compound; space group; case; theory; remark; calculated energy gap [eV]
MoNb; Cmm2, no. 35; -; HSE06; -; 0.00
Nb2Si2W; P4/mbm, no. 127; -; AM05; -; 0.00
BrCsF2; R-3m, no. 166; -; HSE06; -; 4.92
I6MnPb2; P-31m, no. 162; -; HSE06; -; 3.20
Cl6InSeTl; I-4, no. 82; -2.4% strain along [001], no Poisson relaxation; DD-RSH-CAM; -; 3.34
ordered Mg0.5Cd0.5S; Pc, no. 7; -; HSE06; -; 2.83
NaMgSb; F-43m; -; PBEsol; -; 1.09
BaHHgSb; P4/nmm, no. 129; fixed BaHgAsH cell; HSE06; doubtful: it relaxed to a cell whose proportions differ from the given one's by over 8%; 0.00